First-principles data

Task: estimate the r²SCAN with HSE06 band edges result for interstitial N in ScWN3 in R3c (remark: further charges may be stable).
Answer: zero-phonon line (ZPL) for hole capture at q = +1 1.37 eV, structural relaxation energy after a defect of charge +1 captures a hole 0.72 eV, mean phonon energy of the q → q + 1 hole-capture transition with q = +1 53 meV, lower bound on the electron–phonon coupling strength (Huang–Rhys S) for hole capture at defect charge +1 13.5, classical hole capture barrier from the configuration coordinate diagram (initial charge +1) 0.15 eV and PL band maximum ħω_max for radiative capture of a VBM hole in charge state +1 0.65 eV

Task: estimate the r2SCAN meta-GGA result for the (100) surface of FePSe in P21/c (ending in Se over Fe).
Answer: outward displacement of the outermost Se atoms relative to the slab centre 0.01 angstrom

Q: What does r2SCAN meta-GGA give for a neutral As vacancy in zinc-blende AlAs in F-43m (As-rich)?
A: The energy of formation is 4.80 eV.

Task: estimate the r²SCAN with HSE06 band edges result for Al on Ca's site in CaAlTaO5 in C2/c.
Answer: unpaired-spin count for q = +1 0.00, unpaired-spin count for q = 0 1 and unpaired-spin count for q = -1 0.00

Task: estimate the r²SCAN+rVV10 result for a neutral phosphorus vacancy in monoclinic La₆Ge₂PS₃ in C2/m, no. 12 (P-rich).
Answer: formation energy of the unrelaxed defect 4.40 eV

Task: estimate the r²SCAN with HSE06 band edges result for a molybdenum substitutional on technetium in scheelite-type KTcO₄ (remark: further charges may be stable).
Answer: (0/−1) level relative to the valence band maximum 2.76 eV and (0/−1) level's depth below the conduction band minimum 2.01 eV

Task: estimate the r²SCAN+rVV10 result for a hexagonal NbSe₂(0001) slab in P6₃/mmc, no. 194 (terminated by Se over Nb).
Answer: average surface energy 0.21 J m-2, cleavage energy Ecl 26.8 meV/Å² and isotropic part of the mean tensile surface stress 0.1 N/m

Q: What does r2SCAN meta-GGA give for a monoclinic Cu₂In₂Se₃S(001) slab in C2, no. 5 (terminated by Cu over Se, from the bulk band edges)?
A: The electron affinity (EA) is 4.91 eV.

Q: What does r²SCAN with HSE06 band edges give for Al on Ge's site in BaCu2GeS4 in P3121?
A: The (0/−1) level relative to the valence band maximum is 0.10 eV and the (0/−1) level's depth below the conduction band minimum is 2.29 eV.

Task: estimate the r2SCAN meta-GGA result for a monoclinic La₃Pt₄Ga₂(010) slab in C2/m, no. 12 (terminated by La₃Pt₄Ga₂ over La₃Pt₄Ga₂).
Answer: electron work function 3.43 eV

Task: estimate the r²SCAN+rVV10 result for a monoclinic Bi₂In₄S₉(100) slab in P2₁/m, no. 11 (terminated by BiS₃ over BiIn, from the bulk band edges).
Answer: ionisation energy 6.77 eV

Q: What does HSE06 hybrid DFT give for a calcium substitutional on aluminum adjacent to a nitrogen vacancy in AlN?
A: The (+2/+1) level relative to the valence band maximum is 1.52 eV, the (+2/+1) level's depth below the conduction band minimum is 4.08 eV, the (+1/0) level relative to the valence band maximum is 1.77 eV, the (+1/0) level's depth below the conduction band minimum is 3.83 eV, the (0/−1) level relative to the valence band maximum is 4.61 eV and the (0/−1) level's depth below the conduction band minimum is 0.98 eV.